Formula, System, Theory, Remark, Standard deviation over atoms of the initial-state O 1s shift [eV], Lowest initial-state O 1s binding-energy shift (relative to their mean) [eV], Highest initial-state O 1s binding-energy shift (relative to their mean) [eV]
a-In-Zn-O (cation ratio In:Zn = 1:2), "84 O atoms, quenched structure 4, no defects", r2SCAN, not checked against measurements; a learned potential made the glass, 0.29, -0.64, 0.56